Formula & Symmetry & System & Method & Remark & Result \\
\hline
carbon ingress at the stepped (321) face of molybdenum & - & C coverage 1.8 atoms/nm², from the most stable surface site to the most stable subsurface site up to 2.15 Å deep & BEEF-vdW on rescaled rev-vdW-DF2 geometries & - & overall barrier (without zero-point energy) 1.77 eV \\
α-alumina & R$\bar{3}$c, rhombohedral & nitrogen-for-oxygen substitution & DD-RSH-CAM & this method missed its lab check on levels & zero phonon line (electron capture at charge 0) 5.62 eV; relaxation energy (electron capture at charge 0) 1.60 eV; mean phonon energy (electron capture at charge 0) 82 meV; lower bound on the Huang Rhys factor (electron capture at charge 0) 19.6; classical barrier to nonradiative capture (electron capture at charge 0) 2.52 eV; emission peak if radiative (electron capture at charge 0) 4.02 eV \\
GaN in the wurtzite structure & - & (0001) film, +1% biaxial strain, homogeneous polarization switching via the h-BN-like structure & HSE06 on r2SCAN+rVV10 geometries & not checked against measurements & switching barrier 536.4 meV per formula unit \\
baddeleyite-type hafnium oxide & - & oxygen–hafnium divacancy, charge -3, spin 1/2, on the O site with 3 Hf at a mean 2.08 Å, about C1 symmetry, nucleus: Hf with 6 O at 2.04 to 2.24 Å, 3.38 Å from the atom with the most spin & DFT-HSE06 & - & net spin on the atom (in its Voronoi cell) 0.280 electrons; net s spin on the atom (in its PAW sphere) 0.005 electrons; net p spin on the atom (in its PAW sphere) 0.007 electrons; net d spin on the atom (in its PAW sphere) 0.135 electrons \\